Computed values

Ba2Mg4Cu2ZnCd (P4mm, tetragonal) by AM05 (remark: doubtful) => density of states within about 0.4 eV of the Fermi level 0.606 states/eV per atom
Ca5Li2 (C2/c) by GGA-PBEsol => density of states within about 0.4 eV of the Fermi level 1.080 states/eV per atom
Co2O3 (Ia-3, cubic), with the lattice vectors of Mn2O3 by r2SCAN meta-GGA => density of states within about 0.4 eV of the Fermi level 0.366 states/eV per atom, spin polarisation near the Fermi level -15.19 %, largest spin moment on one atom 1.928 μB
Nb2Ta2SSe7 (P3m1, trigonal) by OFR2 => density of states within about 0.4 eV of the Fermi level 0.519 states/eV per atom
Cd2Bi2O7 (C2/m, monoclinic) by vdW-DF-cx => density of states within about 0.4 eV of the Fermi level 0.329 states/eV per atom
FePd4Zn (P4/mmm, tetragonal) by GGA-PBEsol (remark: not the ground state) => density of states within about 0.4 eV of the Fermi level 0.741 states/eV per atom, largest spin moment on one atom 3.076 μB
FePtF6 (P-31c, trigonal), opposite spins on successive (0001) layers by DFT-LDA => density of states within about 0.4 eV of the Fermi level 0.673 states/eV per atom, largest spin moment on one atom 3.702 μB
Ga3B5N5P3 (P3m1, trigonal) by vdW-DF3-opt1 => density of states within about 0.4 eV of the Fermi level 0.278 states/eV per atom
Rb6Bi2SC4O16 (Fd-3, cubic) by GGA-PBEsol => density of states within about 0.4 eV of the Fermi level 0.198 states/eV per atom
HfW4Se10 (P-3m1, trigonal) by rSCAN => density of states within about 0.4 eV of the Fermi level 0.420 states/eV per atom
Au8Ba2Bi3As (Pm, monoclinic) by r2SCAN meta-GGA => density of states within about 0.4 eV of the Fermi level 0.264 states/eV per atom
Ge5Te7 (C2/m), on the lattice of Ge5Se7 by vdW-DF-cx (remark: doubtful) => density of states within about 0.4 eV of the Fermi level 0.459 states/eV per atom
Ba3NbFe2S9 (P-3m1, trigonal), under 1 GPa by r2SCAN meta-GGA => density of states within about 0.4 eV of the Fermi level 0.425 states/eV per atom, spin polarisation near the Fermi level -25.95 %, largest spin moment on one atom 3.461 μB
TaSn2PtSe8 (P3m1, trigonal) by BEEF-vdW => density of states within about 0.4 eV of the Fermi level 0.220 states/eV per atom
Mo16AgAu (C2/m, monoclinic), +0.8% uniaxial strain parallel to [100] by GGA-PBEsol => density of states within about 0.4 eV of the Fermi level 0.861 states/eV per atom, energy relative to the unstrained cell 0.292 meV/atom, uniaxial stress, positive in tension 0.808 GPa
CsVS2O8 (C2/m, monoclinic) by GGA-PBEsol => density of states within about 0.4 eV of the Fermi level 0.273 states/eV per atom, spin polarisation near the Fermi level 100 %, largest spin moment on one atom 1.849 μB
TiN (P-6m2, hexagonal) by r2SCAN meta-GGA => density of states within about 0.4 eV of the Fermi level 0.417 states/eV per atom, spin polarisation near the Fermi level 38.25 %, largest spin moment on one atom 0.633 μB
Ni2In (Pnma, orthorhombic), +1.5% uniaxial strain parallel to [001] by r2SCAN meta-GGA => density of states within about 0.4 eV of the Fermi level 0.752 states/eV per atom, energy relative to the unstrained cell 1.313 meV/atom, uniaxial stress, positive in tension 2.151 GPa
ordered Ta2.5Nb2.5Mn (Pmm2, orthorhombic), Pmm2 site ordering, fraction of unlike pairs = 41% by r2SCAN meta-GGA => density of states within about 0.4 eV of the Fermi level 0.978 states/eV per atom, energy relative to the Pmmm order -2.842 meV/atom
Mo2Ti2S3Te5 (P3m1) by DFT-LDA => density of states within about 0.4 eV of the Fermi level 0.487 states/eV per atom
ordered NbSe0.75S1.25 (P3m1, trigonal) by r2SCAN meta-GGA => density of states within about 0.4 eV of the Fermi level 0.530 states/eV per atom
TaCoGe (P-43m, cubic) by GGA-PBEsol => density of states within about 0.4 eV of the Fermi level 0.595 states/eV per atom, energy relative to the F-43m order 395.8 meV/atom
Nb2MoWSe8 (Pm, monoclinic) by DFT-LDA => density of states within about 0.4 eV of the Fermi level 0.410 states/eV per atom
Pd6AuCu2Sn3 (Pmmm, orthorhombic) by HSEsol+SOC => density of states within about 0.4 eV of the Fermi level 0.348 states/eV per atom